Calculated properties

Formula, Space group, Theory, Remark, Result
monoclinic UPbK₂Te₄, #10, r2SCAN+rVV10, -, "3p-projected electron count per K site in the occupied bands 6.0; potassium 3p band centre (filled states only, valence band top at zero) -14.05 eV; 6s-projected electron count per Pb site in the occupied bands 2.0; lead 6s band centre (filled states only, valence band top at zero) -7.28 eV; 6p-projected electron count per Pb site in the occupied bands 1.8; 6d-projected electron count per U site in the occupied bands 2.4"
B20 rhodium germanide, -, r2SCAN meta-GGA, -, interband contribution to ε2 at 0.5 eV 43; interband contribution to ε2 at 0.75 eV 50; interband contribution to ε2 at 1 eV 24; interband contribution to ε2 at 1.25 eV 11; interband contribution to ε2 at 1.5 eV 7.4; interband contribution to ε2 at 2 eV 15
triclinic C₂₆H₂₈CoN₂O₁₀, #2, r2SCAN+rVV10, -, magnitude of CQ(Co) 291 MHz; highest-frequency Co NQR line 62.2 MHz
Tl3PmY2S6, C2/m, r2SCAN+rVV10, -, ΔHf -1.72 eV atom⁻¹
hexagonal NbInTe₂, #187, r2SCAN+rVV10, -, average Bader volume per In atom 33.9 Å^3; average Bader volume per Nb atom 15.7 Å^3; average Bader volume per Te atom 32.2 Å^3
orthorhombic CuAgSbO₄, #74, r2SCAN+U, -, "5p-projected electron count per Sb site in the occupied bands 1.1; antimony 5p band centre (filled states only, valence band top at zero) -5.84 eV; 2p-projected electron count per O site in the occupied bands 5.1; oxygen 2p band centre (filled states only, valence band top at zero) -3.89 eV"
tetragonal PtSrGe₂Si, #107, r2SCAN meta-GGA, -, interband contribution to ε2 at 0.5 eV 48; interband contribution to ε2 at 0.75 eV 33; interband contribution to ε2 at 1 eV 31; interband contribution to ε2 at 1.25 eV 28; interband contribution to ε2 at 1.5 eV 19; interband contribution to ε2 at 2 eV 14
monoclinic BaAuSe₂O₆, #15, r2SCAN meta-GGA, -, shear modulus of elasticity 12.8 GPa; elastic modulus (E) 34.4 GPa; lateral contraction ratio ν 0.35; volumetric mass density 5.47 g/cm³; bulk modulus (K) 25.8 GPa; universal elastic anisotropy index 4.4
IrPt2Ge4, C2/m, r2SCAN meta-GGA, -, average Bader charge of Ir -0.73 e; average Bader charge of Pt -0.74 e; average Bader charge of Ge 0.55 e
tetragonal In₄Au₃Ba, #123, r2SCAN meta-GGA, -, reflectivity (450 nm) 60 %; reflectivity (550 nm) 64 %; reflectivity (633 nm) 70 %; reflectivity (650 nm) 70 %
trigonal Sb₃Te₂S, #164, r2SCAN+rVV10, -, bulk modulus K 31 GPa
monoclinic CeCaK₂Se₄, #10, r2SCAN+rVV10, -, hole mass 17° off the bc-plane normal 0.99 m0; hole mass along the b-axis 1.5 m0; hole effective mass at 17 degrees from the crystallographic c direction 5.2 m0
hexagonal Dy₅Sb₃, #193, r2SCAN+rVV10, -, net moment of the non-4f electrons 0.00 μB per formula unit
monoclinic BiInBa₃, #12, r2SCAN+rVV10, -, average Bader charge of Ba 1.09 e; average Bader charge of In -1.54 e; average Bader charge of Bi -1.73 e
cubic perovskite NiLaO₃, -, HSE06 hybrid DFT, -, largest sphere-integrated Ni moment magnitude 1.18 μB
orthorhombic GaPdHf₂, #38, r2SCAN meta-GGA, -, real part of the dielectric constant at a wavelength of 633 nm 0.48; imaginary permittivity ε″ at 633 nm 18
rhombohedral SnRh₃B, #166, r2SCAN meta-GGA, -, average volume per atom 14.2 Å3/atom
cubic In₄Mo, #229, r2SCAN meta-GGA, "metallic, and in good metals electrons carry most of the heat", ratio of bulk to shear moduli (K/G) 1.48; compressional wave velocity 4.54 km s⁻¹; shear wave velocity 2.71 km s⁻¹; average sound velocity 3.00 km s⁻¹; θD 302 K; minimum lattice thermal conductivity κ_min 0.64 W/m·K
monoclinic Cu₂Sr₃Ge₄, #12, r2SCAN meta-GGA, -, shear modulus of elasticity 39.1 GPa; elastic modulus (E) 95.8 GPa; lateral contraction ratio ν 0.22; volumetric mass density 5.29 g/cm³; bulk modulus (K) 56.5 GPa; universal elastic anisotropy index 0.21
monoclinic InAu₄Ag, #12, r2SCAN meta-GGA, -, 5p-projected electron count per In site in the occupied bands 2.5; In 5p-band center vs. EF (occupied states) -4.14 eV
trigonal CoSrBaF₆, #163, r2SCAN+U, -, depth of the opposite-spin VBM below the overall VBM 0.87 eV; fully spin-polarised energy range at the bottom of the conduction band 0.35 eV
orthorhombic TiCoFrOF₅, #74, r2SCAN+U, -, E_above_hull 17 meV per atom; volumetric mass density 5.16 g/cm³; formation energy with SOC -3.065 eV atom⁻¹
rhombohedral CrMn₂GeSe₆, #146, HSE06 hybrid DFT, -, calculated bandgap energy 0.00 eV
monoclinic WZrCa₂O₆, #14, r2SCAN+U, -, elastic stiffness constant C11 252 GPa; elastic stiffness constant C12 159 GPa; elastic stiffness constant C13 90.9 GPa; elastic stiffness constant C22 288 GPa; elastic stiffness constant C23 88.1 GPa; elastic stiffness constant C33 326 GPa
monoclinic CrYb₂Na₃O₆, #12, r2SCAN+U shifted to the HSE06 gap, -, direct absorption edge (α = 1 μm⁻¹) 4.50 eV; calculated absorption onset energy minus bandgap 0.04 eV; direct absorption edge (α = 10 μm⁻¹) 6.21 eV; optical absorption coefficient for vertical transitions at a wavelength of 589 nm 0.00 per μm; maximum theoretical PV efficiency for a 0.5-micrometer-thick absorber (direct absorption only) 0.0 %
cubic SnZr₃O₈, #215, r2SCAN meta-GGA, -, conduction-band effective mass 2.00 m0
Rb3LiCu2F9, P-3m1, r2SCAN meta-GGA, -, average Bader charge of Rb 0.90 e; average Bader charge of Li 0.93 e; average Bader charge of Cu 1.58 e; average Bader charge of F -0.76 e
rhombohedral Sc₈C₃OS₃, #166, r2SCAN meta-GGA, -, N(EF) 0.35 per eV per atom
tetragonal Pd₄Sr₂AsP₃, #115, r2SCAN meta-GGA, -, ΔHf -0.84 eV atom⁻¹
rhombohedral PtCo₂Si₄, #166, r2SCAN meta-GGA, -, plasma frequency ωp 6.10 eV; Fermi velocity vF (rms) 6.80 ×10⁵ m/s; figure of merit ρ0λ 9.24 ×10⁻¹⁶ Ω m²; min. plasma freq. 4.12 eV; maximum plasma energy ħω_p 6.88 eV; ρλ along the most favorable axis 7.38 ×10⁻¹⁶ Ω m²
rhombohedral Al₁₂GaZn₆, #148, r2SCAN meta-GGA, -, absorption cross section per unit volume of a small sphere in water from 400 to 700 nm 3.5 μm²/μm³; absorption cross section per unit volume of a small sphere in water from 700 to 1350 nm 1.2 μm²/μm³
MnVWO6, P-1, r2SCAN+U, -, elastic stiffness constant C44 47.9 GPa; elastic stiffness constant C55 52.2 GPa; elastic stiffness constant C66 87.9 GPa; elastic stiffness constant C14 -2.2 GPa; elastic stiffness constant C15 -5.8 GPa; elastic stiffness constant C16 -3.1 GPa